Calculated properties

With PET-OMat-S (machine-learned potential), we obtain for a substitutional Sn impurity at the Sb site (SnSb) in Ga3SbS4 (No. 139) (1 in 4) a ΔE_sub of -0.59 eV.
With r2SCAN+rVV10, we obtain for Hg substituting for Al (next to 4 P) in Al4P3As (Amm2) (under -1.2% of biaxial strain in the (001) plane, 1 in 16) (remark: doubtful: it includes the strain energy of another functional's geometry) a ΔE_sub of 2.66 eV.
With PBEsol, we obtain for Ag substituting for Cd in chalcopyrite CdSiAs2 (I-42d) (1 in 8) a ΔE_sub of 0.95 eV.
With PBE, we obtain for a substitutional Hf impurity at the Ti site (HfTi) in TiNi3As4 (titanium nickel arsenide) (No. 164) (1 in 4) (remark: doubtful: it includes the strain energy of another functional's geometry) a ΔE_sub of -0.07 eV.
With PBE, we obtain for a substitutional Zn impurity at the Mg site (ZnMg) (site 2 of 2) in ordered Mg2Ge0.5Sn0.5O4 (No. 156) (1 in 8) a ΔE_sub of 3.03 eV.
Calculations on a substitutional Zn impurity at the Al site (ZnAl) (site 3 of 3) in ZrAl3 (zirconium trialuminide) (No. 12) (1 in 24) with MACE-MPA-0 (machine-learned potential) yield a ΔE_sub of 0.21 eV.
With AM05, we obtain for Ba substituting for Sr in Sr2ZrTiO6 (I4/m) (1 in 6) (remark: doubtful: it includes the strain energy of another functional's geometry) a ΔE_sub of 0.14 eV.
Calculations on a substitutional Cl impurity at the Se site (ClSe) (site 2 of 3) in ordered WS0.5Se1.5 (No. 156) (1 in 12) with PBE+D3(BJ) (remark: doubtful: the cell may not be fully relaxed) yield a ΔE_sub of 1.12 eV.